Computed values

monoclinic Lu₂Cu₂S₂TeSe (space group No. 8) by DFT-HSE06 → average volume per atom 23 Å^3/atom
tetragonal Ti₆Zn₂C (space group No. 123) by HISS → average volume per atom 15 Å^3/atom
In3Ga5Sb8 (space group I-4m2) by optB86b-vdW (remark: doubtful: it includes the strain energy of another functional's geometry) → formation energy referenced to the F4̄3m phases of InSb and GaSb 15.57 meV/atom
tetragonal Nb₄Mo (space group No. 87), (001)-plane biaxial strain: -1% by DFT-PBEsol (remark: without LO-TO splitting) → highest optical phonon frequency at Γ 229 cm⁻¹